With r2SCAN, we obtain for Sr4CaO5 (I4/m) a calculated minimum vertical band gap of 3.947 eV.
With OFR2, we obtain for Ir7Si (Fm-3m) a DOS near EF (about ±0.4 eV) of 0.810 states/eV per atom.
Calculations on BaZn3Al4 (P4/mmm) with OFR2 yield a DOS near EF (about ±0.4 eV) of 0.339 states/eV per atom.
Calculations on a neutral missing B atom (VB) (site 1 of 2) in CaCr2B6 (Immm) (pure-element reservoirs, 27-atom supercell) with PBEsol yield a formation energy of 1.8 eV.
Calculations on a substitutional vanadium impurity at the Si site in eulytine (Bi4Si3O12) (1 out of 6) with PBEsol yield a substitution energy of 1.9 eV.
Calculations on the Sc5SnBi4(001) surface (I4/m) (8.9 Å thick film) with HISS yield a DOS near EF (about ±0.2 eV) of 0.309 states/eV per atom.
Calculations on Mg2MnBr6 (P-31m) with PBEsol yield a magnetic moment of 0.6 μB/atom.
Calculations on a substitutional Cl impurity at the C site (ClC) in Ti3AlC2 (P63/mmc) (1 out of 16) with LDA yield a DOS near EF (about ±0.4 eV) of 0.380 states/eV per atom.
Calculations on a substitutional F impurity at the O site (FO) in La2Cd2PSbO2 (P4mm) (1 out of 8) with HSE06 (remark: doubtful: it includes the strain energy of another functional's geometry) yield a substitution energy of 0.8 eV.
With PBEsol+U, we obtain for Na2AuCoO4 (Amm2) (remark: not the ground state) a magnetic moment of 0.5 μB/atom.
Calculations on the V5Co8(10-11) surface (R-3m) (7.8 Å thick film) with PBEsol (remark: doubtful: the cells may be in different spin or electronic states, so their differences needn't come from the stated change) yield a surface energy of 3.1 J m-2.
Calculations on Hf3In (P63/mmc) with LDA yield a DOS near EF (about ±0.4 eV) of 0.837 states/eV per atom.
With PBEsol, we obtain for the UCuBi2(100) surface (P4/nmm) (9.0 Å thick film) (remark: not the ground state) a work function Φ of 3.9 eV.
With r2SCAN, we obtain for the Mg3N2(10-10) surface (P63/mmc) (12.0 Å thick film) an ionization potential of 3.4 eV.
Calculations on a neutral Al antisite on the Ni site (AlNi) in NbRuNiAl (I-4m2) (pure-element reservoirs, 32-atom supercell) with PET-OMat-S (machine-learned potential) yield a formation energy of 0.2 eV.
Calculations on the ZrIr2In(100) surface (I4/mmm) (6.4 Å thick film) with vdW-DF-C09 yield a work function Φ of 4.1 eV.